Computed values

amorphous SiO2 with 4.1 OH per nm², reaction O-H* + (O)2AlEt* → (O)3Al* + C2H6 (later ligand exchange; following O-H* + AlEt3 → O-AlEt2* + C2H6 and then O-H* + O-AlEt2* → (O)2AlEt* + C2H6; the grafted Al is bonded to two O of the surface), 1.45 nm² cell by ωB97M-V//r2SCAN+rVV10 (remark: r2SCAN+rVV10 missed its lab check on barriers; may be largely strain; one patch of a glass that a learned potential made) → E_act 1.56 eV
clean Si(001)-2×1, reaction SiH3Cl(g) → SiH2Cl* + H* (dissociative adsorption) at neighbouring atoms of two dimers in one row (bare Si and bare Si), 2.36 nm² cell by r2SCAN+rVV10 (remark: this method missed its lab check on barriers; the path was followed in a higher electronic state) → activation barrier from the adsorbed state 0.36 eV, transition-state energy relative to the separated reactants -0.12 eV, activation energy for the back reaction 2.16 eV